Cu2MoO4(SeO3) in P2_1/c, monoclinic; r2SCAN+rVV10; minimum Se–O interatomic distance: 1.71 Å; minimum Mo–O interatomic distance: 1.73 Å; minimum Cu–O interatomic distance: 1.92 Å
Na8Ga2O7 (sodium gallium oxide) in P2_1/c, monoclinic; r²SCAN; minimum Ga–O interatomic distance: 1.84 Å; minimum Na–O interatomic distance: 2.20 Å
Ba3YRu2O9 (barium yttrium ruthenium oxide) in P6_3/mmc, hexagonal; r²SCAN; minimum Ru–O interatomic distance: 1.93 Å; minimum Y–O interatomic distance: 2.21 Å; minimum Ba–O interatomic distance: 2.85 Å
U-Al compound UAl4 in Imma, orthorhombic; r²SCAN; Al–Al nearest-neighbor distance: 2.62 Å; minimum U–Al interatomic distance: 3.07 Å
Heusler Ni2MnSb in Fm-3m; r²SCAN; minimum Ni–Mn interatomic distance: 2.61 Å; minimum Ni–Sb interatomic distance: 2.61 Å
CaB4O7 in Pmn21; r²SCAN; minimum B–O interatomic distance: 1.42 Å; minimum Ca–O interatomic distance: 2.42 Å
La2Rh2In in P4/mbm; r²SCAN; minimum La–Rh interatomic distance: 2.89 Å; minimum Rh–In interatomic distance: 2.98 Å
Zr5S8 (zirconium sulfide) in R-3m, rhombohedral; r²SCAN; minimum Zr–S interatomic distance: 2.55 Å
TeI3Cl in Pmn2_1, orthorhombic; r2SCAN+rVV10; minimum Te–Cl interatomic distance: 2.42 Å; minimum Te–I interatomic distance: 2.79 Å
α-TiO in C2/m; r²SCAN; minimum Ti–O interatomic distance: 1.98 Å
2H-NbSe2; r2SCAN+rVV10; minimum Nb–Se interatomic distance: 2.61 Å
Mg3MoN4 in Pmn21; r²SCAN; minimum Mo–N interatomic distance: 1.84 Å; minimum Mg–N interatomic distance: 2.06 Å